Calculated properties

Calculations on the reaction Si-O + NH3 → Si-NH2 + H-O of one molecule with one Si-O bond in amorphous SiO2 of low density (at one 1.61 Å bond picked as typical, with the attacked Si bonded to 4 O, and the leaving O to 2 Si at an angle of 146° to the bond) with r2SCAN+rVV10 (remark: not checked against measurements; the glass is a bond-switching model; the starting state may be no true minimum) yield a pre-reactive complex energy relative to the separated reactants (free molecule and empty glass) of -0.44 eV.
Calculations on a surface Ga atom (bonded to 3 O, and to Cl of the adsorbate; 0.1 Å below the adsorbate-free surface's top heavy atom; Ga-O 1.81 to 1.87 Å, Ga-adsorbate Cl 2.31 Å) beside reacted SiMe3Cl (split into C3H9Si (on O) and Cl (on Ga)) on bare (010)-oriented β-Ga<sub>2</sub>O<sub>3</sub> surface (coverage 0.73 per nm²) with PBEsol ΔSCF on r2SCAN+rVV10 geometries (remark: its lab check passed, but had no case like this; the surface is metastable, as it has a lower form; its calibration, in a metal, may not carry over; other products may be lower) yield an E<sub>B</sub>(Ga 2p3/2) (adsorbate-free surface E<sub>vac</sub> = 0, calibrated to one experimental line) of 1123.76 eV.
Calculations on HfS<sub>2</sub> (P-3m1) (1T polytype, in shear on (0001) along [-1100], other stresses relaxed) with r2SCAN+rVV10 (remark: the indices depend on the axes' setting, which may be turned 180° about c from the usual one) yield an energy increase ΔE relative to the unsheared crystal at 17.5% shear strain of 16.2 meV/atom.
Calculations on an O atom (bonded to 2 Ga and 1 Zn; 3.56 Å from the defect) at an O vacancy holding one H (charge +1; as H on metal; the missing O was bonded to 2 Ga and 1 Zn; nearest metals Ga at 1.7 Å, Zn at 2.2 Å, Ga at 2.2 Å, Zn at 2.8 Å and Ga at 3.2 Å) in amorphous In-Ga-Zn oxide (In:Ga:Zn = 2:3:1) with LAK on r2SCAN geometries (remark: such values missed their lab check; a learned potential made the glass; includes a lasting rearrangement of the glass) yield a C_Q(¹⁷O) of 4.94 MHz.
Calculations on a K<sub>Al</sub> center in ordered In<sub>0.25</sub>Al<sub>0.75</sub>As (P-43m) (an ordered alloy) with DD-RSH-CAM yield a nearest-neighbour K–As distance, charge state +1 of 2.98 Å, a potassium displacement from the lattice site in the +1 charge state of 0.77 Å, a nearest-neighbour K–As distance, charge state 0 of 2.93 Å, a potassium displacement from the lattice site in the 0 charge state of 0.82 Å, a nearest-neighbour K–As distance, charge state -1 of 2.86 Å and a potassium displacement from the lattice site in the -1 charge state of 0.65 Å.
Calculations on a shorted capacitor of tetragonal (P4mm) PbTiO3 (001) between Au(001) electrodes (17 cation planes thick, ending in TiO2, fcc Au strained to fit the film, abrupt single-domain model) with r2SCAN+rVV10 (remark: not checked against measurements; the electrode is strained by up to 5.7%) yield an out-of-plane strain at the film center relative to bulk with the same in-plane lattice parameters of -2.1 %.
With r2SCAN with HSE06 band edges, we obtain for an Ar<sub>i</sub> center in rhombohedral AlF<sub>3</sub> (remark: a lower state may be missing; the carriers may be the host's own; a charge may not be stable; the host's gap may be too narrow) a donor level (+/0) above E<sub>v</sub> of 1.46 eV and a donor level (+/0) below E<sub>c</sub> of 9.06 eV.
With PBEsol on HSE06 geometries, we obtain for Ga<sub>Zr</sub>–F<sub>i</sub> in m-ZrO<sub>2</sub> (charge -1, spin 1/2, about C1 symmetry, nucleus: Ga with 4 O at 1.90 to 1.97 Å, part of the defect, 3.56 Å from the atom with the most spin) (remark: this charge is never the stable one) a ⁶⁹Ga quadrupolar coupling constant C<sub>Q</sub> of 22.9 MHz and a ∫(ρ↑ − ρ↓) dV over the atom's Voronoi cell of 0.000 electrons.
With PBEsol on HSE06 geometries, we obtain for La<sub>Hf</sub>–Zr<sub>Hf</sub> in monoclinic HfO<sub>2</sub> (charge +2, spin 3/2, about C1 symmetry, nucleus: O with 3 Hf at 2.13 to 2.28 Å and 1 O at 2.37 Å, with the most spin) an isotropic ¹⁷O hyperfine constant A<sub>iso</sub> of -6.47 MHz, a ¹⁷O dipolar hyperfine coupling T (A∥ = a<sub>iso</sub> + 2T) of -24.5 MHz, a C<sub>Q</sub>(¹⁷O) of -7.75 MHz and a ∫(ρ↑ − ρ↓) dV over the atom's Voronoi cell of 0.503 electrons.
Calculations on As on Si's site next to interstitial Si in diamond cubic Si (Fd-3m) (net spin 1 μB at charge 0 and 0 μB at charge -1) with HISS (remark: it has rearranged away from the named sites; such values missed their lab check) yield a reorganisation energy λ for q = 0, starting at the q = -1 equilibrium geometry of 0.16 eV, a Huang–Rhys factor in charge state 0, starting from the geometry of charge state -1 of 15, an effective phonon energy at charge 0, 0/-1 configuration coordinate of 11 meV, a reorganisation energy λ for q = -1, starting at the q = 0 equilibrium geometry of 0.12 eV, a Huang–Rhys factor in charge state -1, starting from the geometry of charge state 0 of 12 and an effective phonon energy at charge -1, 0/-1 configuration coordinate of 10 meV.
Calculations on Al<sub>Zr</sub>–N<sub>O</sub> in ordered Hf<sub>0.5</sub>Zr<sub>0.5</sub>O<sub>2</sub> (Pc) (polar orthorhombic phase, Hf and Zr in alternate (001) planes, charge +3, spin 1/2, on the O site with 1 Hf and 2 Zr at a mean 2.11 Å, about C1 symmetry, nucleus: N with 2 O at 1.32 to 1.35 Å and 1 Al at 1.94 Å, part of the defect and with the most spin) with HSE06 yield a ¹⁴N isotropic hyperfine coupling constant of 44.4 MHz, a ¹⁴N anisotropic hyperfine constant b (A∥ = a + 2b) of 35.5 MHz, a ¹⁴N nuclear quadrupole coupling constant of 4.79 MHz, an asymmetry parameter η of 0.48, a ∫(ρ↑ − ρ↓) dV over the atom's Voronoi cell of 0.582 electrons and a site-projected net spin of s character (PAW sphere) of 0.022 electrons.
With r2SCAN, we obtain for oxygen interstitial near the heterointerface of an amorphous La<sub>2</sub>O<sub>3</sub> film on amorphous SiO<sub>2</sub> (5.3 Å into the amorphous La2O3 from interface 1, bonded to 3 La + 1 O at charge +2, bonded to 4 La at charge -2) (remark: one site in one model; a metastable level in HSE06; includes a wider rearrangement of the stack; the defect moves or rebonds away from this site; the same calculation in HSE06 missed its lab check) a trap energy E<sub>T</sub> − E<sub>V</sub> for the -1/-2 transition, with respect to the a-La<sub>2</sub>O<sub>3</sub> valence band of 0.43 eV.
With HSE06 on r2SCAN geometries, we obtain for a Ga atom (bonded to 4 O; 3.14 Å from the defect) at an O vacancy holding two H (charge 0; as two H on metals; the missing O was bonded to 2 Ga and 1 Zn; nearest metals Ga at 1.8 Å, Zn at 2.0 Å, Zn at 3.0 Å, Zn at 3.1 Å and Ga at 3.2 Å) in amorphous Ga-Zn-O with Ga:Zn = 1:1 (remark: such values missed their lab check; a learned potential made the glass; includes a lasting rearrangement of the glass) a C_Q (e²qQ/h) of ⁷¹Ga of 18.8 MHz.
Calculations on randomly distributed substitutional Re on Ti sites in TiSi<sub>2</sub> (Fddd) (11.9 per 100 lattice sites, or 36% of the Ti sites, atoms at rest, averaged over directions) with LDA + Kubo-Greenwood on PBEsol geometries yield a residual (zero-temperature) resistivity of 245 micro-ohm cm and a residual resistivity per unit defect concentration of 21 μΩ cm per % of sites.
With r2SCAN+rVV10, we obtain for a metal-ferroelectric-metal stack of (001)-oriented P4mm BaTiO<sub>3</sub> and Pt(001) electrodes at zero bias (17 cation planes thick, ending in BaO, fcc Pt strained to fit the film, abrupt single-domain model, with Pb in place of all the outermost cations at its top interface, polarized toward the top interface, planes counted from the interface that the polarization points away from) (remark: not checked against measurements) a Fermi-level density of states of cation layer 7 of 4.8e-07 per eV per cation, a Fermi-level density of states of cation layer 8 of 5.4e-06 per eV per cation, a Fermi-level density of states of cation layer 9 of 3.7e-08 per eV per cation, a Fermi-level density of states of cation layer 10 of 4.4e-06 per eV per cation, a Fermi-level density of states of cation layer 11 of 2.1e-07 per eV per cation and a Fermi-level density of states of cation layer 12 of 6.4e-05 per eV per cation.
Calculations on the gas-phase dissociative ionization e⁻ + LaCl2(NEt2) → LaCl2 + NEt2⁺ (rearranged) + 2 e⁻ with B2GP-PLYP-D3(BJ)//ωB97X-D3(BJ) (remark: not checked against measurements) yield a thermodynamic threshold (T = 0 K) of 8.83 eV.
Calculations on SiH4 adsorbed on Ru/Si-terminated CsCl-type RuSi(110) precovered with 2.1 tmm per nm² (0.97 nm² cell, tmm: trimethylenemethane) with RPBE//rev-vdW-DF2 (remark: the same calculation in rev-vdW-DF2 missed its lab check on clean surfaces; it may split as it lands) yield an adsorbate binding energy (negative = attractive) of -0.91 eV.
Calculations on the reaction O-H* + SiCl4 → O-SiCl3* + HCl (first ligand exchange) on chlorinated α-Al<sub>2</sub>O<sub>3</sub>(0001) (5.1 nm⁻² terminal Cl, 5.1 nm⁻² bridging OH) (1.37 nm² cell) with rev-vdW-DF2//r2SCAN+rVV10 (remark: r2SCAN+rVV10 missed its lab check on barriers) yield an activation energy E<sub>a</sub> measured from the adsorbed state of 2.83 eV, a TS energy relative to isolated reactants of 2.60 eV, a reverse barrier from the adsorbed products of 0.98 eV and a maximum rise in energy from any state to a later one on the full reaction and desorption profile of 2.83 eV.
Calculations on an N atom (in a molecule with no bond to the surface; bonded to 2 H and C; accepting an H bond from N, donating 2 H bonds to N) of intact adsorbed aniline on amorphous Si<sub>3</sub>N<sub>4</sub> bearing 4.3 NH<sub>2</sub> groups and 4.3 NH groups per square nanometer (coverage 0.86 per nm²) with r2SCAN+rVV10 (remark: one small patch, and a learned potential made the glass; the surface is metastable, as it has a lower form) yield a N–H bond length of 1.02 Å, a N–C bond length of 1.39 Å, a d(H···A) of the H-bond accepted from N of 2.17 Å, a H···N length of the shortest donated hydrogen bond of 2.06 Å and a vertical position with respect to the top non-H surface atom prior to adsorption of 0.5 Å.
Calculations on an O atom (bonded to 2 Si at 1.62 to 1.64 Å with an angle of 135°; 3.7 Å from the defect's centre; 0.2 Å into the amorphous SiO2 from the interface) at interstitial H (charge +1; 1.7 Å into the Si from the interface) in a stack of Si(110)–SiO<sub>2</sub> interface with HSE06 ΔSCF (remark: atoms' shifts narrowly missed their lab check; one small model of the interface) yield an O 1s core-level shift (CLS) referenced to the same atom in the defect-free cell of 0.63 eV.
Calculations on C on Cd's site in Mg3CdTe4 (P-43m) (an ordered alloy) with r2SCAN+rVV10 yield a QTAIM charge of the C atom with the defect in the +2 charge state of -0.80 e, a QTAIM charge of the C atom with the defect in the +1 charge state of -0.62 e, a QTAIM charge of the C atom with the defect in the 0 charge state of -0.44 e, a QTAIM charge of the C atom with the defect in the -1 charge state of -1.00 e and a QTAIM charge of the C atom with the defect in the -2 charge state of -1.44 e.
Calculations on a Nb<sub>Si</sub> center in 4H-SiC (P6<sub>3</sub>mc) (4H polytype, charge 0, spin 1/2, on the quasi-cubic site of Si, about C1 symmetry, nucleus: Si with 4 C at 1.85 to 1.89 Å, 3.11 Å from the atom with the most spin) with HSE06 (remark: not fully relaxed) yield a ∫(ρ↑ − ρ↓) dV over the atom's Voronoi cell of 0.013 electrons, a site-projected net spin of s character (PAW sphere) of 0.005 electrons and an atomic p spin population ρ<sub>p</sub> (PAW sphere) of 0.006 electrons.
Calculations on a shorted capacitor of tetragonal (P4mm) KNbO3 (001) between Fe(001) electrodes (17 cation planes thick, ending in NbO2, bcc Fe strained to fit the film, abrupt single-domain model, planes counted from the interface that the polarization points away from) with r2SCAN+rVV10 (remark: not checked against measurements) yield a mean QTAIM charge of the cations in cation plane 1 of 2.43 e, a mean QTAIM charge of the cations in cation plane 2 of 0.83 e, a mean QTAIM charge of the cations in cation plane 3 of 2.86 e, a mean QTAIM charge of the cations in cation plane 4 of 0.83 e, a mean QTAIM charge of the cations in cation plane 5 of 2.87 e and a mean QTAIM charge of the cations in cation plane 6 of 0.83 e.
Calculations on an In atom (bonded to 5 O; to 6 O without the defect; 3.79 Å from the defect) at an O vacancy (charge 0; the missing O was bonded to 2 In and 2 Zn; nearest metals In at 1.5 Å, In at 2.0 Å, Zn at 2.5 Å, Zn at 2.9 Å and Zn at 3.0 Å) in amorphous In-Zn-O with In:Zn = 1:3 with HSE06 on r2SCAN geometries (remark: such values missed their lab check, which had only other elements; a learned potential made the glass; includes a lasting rearrangement of the glass) yield a ¹¹⁵In nuclear quadrupole coupling constant (C_Q) of 295 MHz.
Calculations on an In atom (bonded to 5 O; to 6 O without the defect; 2.49 Å from the defect) at an O vacancy (charge +2; the missing O was bonded to 4 In; nearest metals In at 2.2 Å, In at 2.5 Å, In at 2.5 Å, In at 2.6 Å and In at 3.1 Å) in amorphous In-Ga-Zn oxide (In:Ga:Zn = 4:1:1) with r2SCAN (remark: such values missed their lab check, which had only other elements; a learned potential made the glass) yield a ¹¹⁵In nuclear quadrupole coupling constant (C_Q) of -263 MHz and an electric field gradient asymmetry parameter of 0.37.
Calculations on the Ge dangling bond backed by Ge_2O, with added NH<sub>2</sub>, in the interface region of Al<sub>2</sub>O<sub>3</sub> on a Ge(001) substrate (0.8 Å into the Ge from interface 1, the upper (001) face of Ge against Al2O3) with HISS (remark: one site in one model; the site was built around H, so may be tight; a lower structure may be missing; the passivant also bonds to other atoms; not checked against measurements) yield a ΔE<sub>pass</sub> vs. N<sub>2</sub> and H<sub>2</sub> molecules, Fermi level at the Ge midgap (exothermic < 0) of -2.10 eV and a NH<sub>3</sub> passivation energy E<sub>pass</sub> with 1/2 H<sub>2</sub> evolved (E<sub>F</sub> = E<sub>v</sub> + E<sub>g</sub>/2 of Ge, exothermic if negative) of -0.87 eV.
With r2SCAN-D4//ωB97X-D3(BJ), we obtain for the splitting of a free SeH(NiPr<sub>2</sub>) molecule into neutral Se(NiPr<sub>2</sub>) and H fragments (remark: not checked against measurements) a bond dissociation energy (BDE) at 0 K of 2.47 eV.
Calculations on an O atom (bonded to 1 In, 2 Ga and 1 Zn; 2.57 Å from the defect) at an O vacancy holding one H (charge +1; as H on metal; the missing O was bonded to 1 In, 2 Ga and 1 Zn; nearest metals Ga at 1.8 Å, Zn at 2.1 Å, Ga at 2.3 Å, In at 2.4 Å and Ga at 3.5 Å) in amorphous In-Ga-Zn oxide (In:Ga:Zn = 1:4:1) with HSE06 on r2SCAN geometries (remark: such values missed their lab check; a learned potential made the glass) yield a C_Q(¹⁷O) of 1.71 MHz.
Calculations on the elementary step RuH<sub>2</sub>(PF<sub>3</sub>)<sub>4</sub>* → RuH(PF<sub>3</sub>)<sub>4</sub>* + H* on RuAl(100) (Al termination) with C<sub>2</sub>H<sub>5</sub> pre-adsorbed at 4.3 per nm² (1.61 nm² cell) with harmonic transition-state theory on optB88-vdW//rev-vdW-DF2 (remark: the same calculation in rev-vdW-DF2 missed its lab check on clean surfaces' barriers; the program warned about an electronic state; may be too fast, as any rise to the separated fragments isn't counted) yield a log10 of the probability of reaction per impinging gas molecule at 300 °C, provided the layer does not block it of -9.1.
Calculations on the reaction CH3OH* → CH3* + OH* on Ru(0001) precovered with 1.9 (Cp) per nm² (1.59 nm² cell) with harmonic transition-state theory on RPBE//rev-vdW-DF2 yield a common logarithm of the rate constant of the back reaction in s⁻¹ per site, at 300 °C and unit coverages of -6.1 and a log10 of the probability of reaction per impinging gas molecule at 300 °C, provided the layer does not block it of -19.0.
Calculations on an O atom (neighbours Ga at 1.93 Å (which has 5 O), Zn at 2.08 Å (5 O), In at 2.18 Å (6 O), In at 2.34 Å (6 O)) in amorphous In-Ga-Zn oxide (In:Ga:Zn = 3:1:1) (defect-free, quenched sample 7, 1 eV broadening, energy scale calibrated to ZnO's measured peak) with LAK with a full core hole on r2SCAN geometries (remark: such values missed their lab check; a learned potential made the glass) yield a 5th peak energy in O K-XANES (of 5 peaks) of 545.4 eV.
Calculations on a single W atom inserted into an amorphous SiCN:H network with 21 at.% H (charge 0, mean over cells) with r2SCAN (remark: not checked against measurements; the glass is a bond-switching model; the guest binds to a flaw of the glass in some cells; a lower path may be missing; the glass settles at the lowest site, which raises the barrier) yield a migration energy barrier to a distance of 10 Å, referenced to the lowest site of 5.44 eV.